rutile TiO<sub>2</sub>–SiO<sub>2</sub> with (100) superlattice ordering (7 and 1 cation planes in turn, stress-free, space group P2/m, the ideal rutile cell's axes, single domain at 0 K and fixed strain) was studied in LDA (remark: the same calculation in r2SCAN+rVV10 missed its lab check; undoped rutile TiO2 comes out much too soft), where its lowest eigenvalue of ε(0) equals 59.3, its second-largest eigenvalue of the total (electronic + ionic) dielectric tensor equals 88.6 and its maximum principal static relative permittivity equals 186. Within r2SCAN+rVV10 with PBEsol's Born charges and ε∞, TiO<sub>2</sub> (rutile phase, 16-f.u. supercell, 1 Ti replaced with Ge) (stress-free, space group Fmmm, the ideal rutile cell's axes a ≤ b, single domain at 0 K and fixed strain) (remark: this method missed its lab check; functionals disagree over twofold along one direction; undoped rutile TiO2 comes out much too soft) is found to have a lowest eigenvalue of ε(0) of 179, a second-largest eigenvalue of the total (electronic + ionic) dielectric tensor of 180 and a maximum principal static relative permittivity of 284. AgTaO<sub>3</sub> crystallized in a perovskite lattice (stress-free, space group R-3c, pseudocubic axes a ≤ b ≤ c, single domain at 0 K and fixed strain) was studied in GGA-PBEsol (remark: the same calculation in r2SCAN+rVV10 missed its lab check; the soft mode is very sensitive to the pseudopotentials), where its lowest eigenvalue of ε(0) equals 267, its second-largest eigenvalue of the total (electronic + ionic) dielectric tensor equals 293 and its maximum principal static relative permittivity equals 487. the RP-type layered perovskite Ca<sub>2</sub>HfO<sub>4</sub> ((001) film at -2% biaxial strain, space group Pbca, the ideal Ruddlesden-Popper cell's axes a ≤ b, single domain at 0 K and fixed strain) was studied in r2SCAN+rVV10 with PBEsol's Born charges and ε∞ (remark: not checked against measurements), where its lowest eigenvalue of ε(0) equals 14.5, its second-largest eigenvalue of the total (electronic + ionic) dielectric tensor equals 18.4 and its maximum principal static relative permittivity equals 20.0. rutile-structured TiO<sub>2</sub> ((001) film strained 25% of the way to the lattice of MoO2, space group I212121, the ideal rutile cell's axes a ≤ b, single domain at 0 K and fixed strain) was studied in r2SCAN+rVV10 with PBEsol's Born charges and ε∞ (remark: this method missed its lab check; its symmetry isn't settled; undoped rutile TiO2 comes out much too soft), where its lowest eigenvalue of ε(0) equals 184, its second-largest eigenvalue of the total (electronic + ionic) dielectric tensor equals 190 and its maximum principal static relative permittivity equals 346. perovskite BaZrO3 ((111) film at +2% biaxial strain, space group R-3c, pseudocubic axes a ≤ b ≤ c, single domain at 0 K and fixed strain) was studied in LDA (remark: not checked against measurements), where its lowest eigenvalue of ε(0) equals 54.6, its second-largest eigenvalue of the total (electronic + ionic) dielectric tensor equals 58.4 and its maximum principal static relative permittivity equals 58.7. perovskite-phase CaTiO<sub>3</sub> with Ga occupying 1 of the Ti sites and F occupying 1 of the O sites in 8 formula units (lowest arrangement found, stress-free, space group P1, pseudocubic axes a ≤ b ≤ c, single domain at 0 K and fixed strain) was studied in GGA-PBEsol (remark: the same calculation in r2SCAN+rVV10 missed its lab check; functionals disagree on how polar it is; the cell is polar, so this may be a frozen ferroelectric's response; r2SCAN+rVV10 overestimates undoped CaTiO3's permittivity), where its lowest eigenvalue of ε(0) equals 119, its second-largest eigenvalue of the total (electronic + ionic) dielectric tensor equals 141 and its maximum principal static relative permittivity equals 166. perovskite CaTiO3 with 1 Ga for Ti and 1 Nb for Ti in 8 formula units (lowest arrangement found, stress-free, space group P1, pseudocubic axes a ≤ b ≤ c, single domain at 0 K and fixed strain) was studied in GGA-PBEsol (remark: the same calculation in r2SCAN+rVV10 missed its lab check; functionals disagree on how polar it is; the cell is polar, so this may be a frozen ferroelectric's response; r2SCAN+rVV10 overestimates undoped CaTiO3's permittivity), where its lowest eigenvalue of ε(0) equals 107, its second-largest eigenvalue of the total (electronic + ionic) dielectric tensor equals 114 and its maximum principal static relative permittivity equals 318. Within r2SCAN+rVV10 with PBEsol's Born charges and ε∞, rutile TiO2 with 1 Al for Ti and 1 interstitial H in 8 formula units (lowest arrangement found, (101) film clamped to the lattice of SnO2, space group P1, the ideal rutile cell's axes, single domain at 0 K and fixed strain) (remark: this method missed its lab check; for one orientation of the dopants; the cell is polar, so this may be a frozen ferroelectric's response; undoped rutile TiO2 comes out much too soft) is found to have a lowest eigenvalue of ε(0) of 35.8, a second-largest eigenvalue of the total (electronic + ionic) dielectric tensor of 69.7 and a maximum principal static relative permittivity of 141. Within LDA, SrTiO<sub>3</sub> crystallized in a perovskite lattice ((111) film at +2% biaxial strain, space group P1, pseudocubic axes a ≤ b ≤ c, single domain at 0 K and fixed strain) (remark: the same calculation in r2SCAN+rVV10 missed its lab check; a very soft mode makes the permittivity uncertain normal to the film; functionals disagree over twofold along one direction; functionals give different space groups; the cell is polar, so this may be a frozen ferroelectric's response; omits the quantum motion that keeps real SrTiO3 non-polar) is found to have a lowest eigenvalue of ε(0) of 130, a second-largest eigenvalue of the total (electronic + ionic) dielectric tensor of 209 and a maximum principal static relative permittivity of 670. rutile TiO<sub>2</sub> with 2 Mg_Ti and 2 V_O per 8-f.u. cell (lowest arrangement found, stress-free, space group P1, the ideal rutile cell's axes a ≤ b, single domain at 0 K and fixed strain) was studied in r2SCAN+rVV10 with PBEsol's Born charges and ε∞ (remark: this method missed its lab check; the rutile cell is probably only metastable; undoped rutile TiO2 comes out much too soft), where its lowest eigenvalue of ε(0) equals 17.2, its second-largest eigenvalue of the total (electronic + ionic) dielectric tensor equals 22.1 and its maximum principal static relative permittivity equals 30.2. Within GGA-PBEsol, a rutile TiO<sub>2</sub> supercell (8 formula units) containing 1 oxygen vacancy and 2 Y substituting for Ti (lowest arrangement found, stress-free, space group Imm2, the ideal rutile cell's axes a ≤ b, single domain at 0 K and fixed strain) (remark: the same calculation in r2SCAN+rVV10 missed its lab check; undoped rutile TiO2 comes out much too soft) is found to have a lowest eigenvalue of ε(0) of 14.1, a second-largest eigenvalue of the total (electronic + ionic) dielectric tensor of 45.4 and a maximum principal static relative permittivity of 46.4.